ordered SnSe0.4Te0.6 (R-3m), -2.4% uniaxial deformation along [0001]
functional: DFT-LDA
energy relative to the unstrained cell: 2.454 meV/atom
uniaxial stress, positive in tension: -1.113 GPa

LiCuPbN2 (P-4m2), at 8 GPa
functional: LAK
remark: doubtful
density of states within about 0.2 eV of the Fermi level: 0.085 states/eV per atom